Calculated properties

ordered Mg0.5Cd0.5S (R-3m) by hybrid DFT (HSE06) => formation energy -0.9 eV atom⁻¹
GeSi6C (P3m1) by PET-OMat-S (machine-learned potential) => formation energy 0.3 eV atom⁻¹
Ba3SiO5 (P-43m) by DFT (PBEsol) => formation energy -2.9 eV atom⁻¹
ZrNi5As (P4/mmm) by AM05 (remark: doubtful: it includes the strain energy of another functional's geometry) => formation energy -0.3 eV atom⁻¹
Zn3HgS2Se2 (C2) by DFT (PBEsol) => formation energy -0.6 eV atom⁻¹
Li2Ag2TiSe4 (C222) by DFT (r2SCAN) => formation energy -0.8 eV atom⁻¹
TaRhNiLi (I-4m2) by hybrid DFT (HSE06) => formation energy -0.3 eV atom⁻¹
Ni2AgIn3 (Cmmm) by DFT (PBEsol) => formation energy -0.1 eV atom⁻¹
Hf2WSn3 (R-3m) by r2SCAN+SOC => formation energy 0.2 eV atom⁻¹
PbGa2S2Se2 (Cccm) by r2SCAN+rVV10 => formation energy -0.8 eV atom⁻¹
Sr2CaPbTe4 (P2/m) by PET-OMat-S (machine-learned potential) => formation energy -1.4 eV atom⁻¹
Li2Ga2Se3S (C2) by SevenNet-0 (machine-learned potential) => formation energy -0.9 eV atom⁻¹
Ga5PAs2Sb2 (Imm2) by DFT (r2SCAN) => formation energy -0.3 eV atom⁻¹
CsIrS2 (P-3m1) by SevenNet-l3i5 (machine-learned potential) => formation energy -0.6 eV atom⁻¹
InAlPAs (Pmm2) by DFT (r2SCAN) => formation energy -0.5 eV atom⁻¹
RbAgNa2SeS (Imm2) by DFT (r2SCAN) => formation energy -0.8 eV atom⁻¹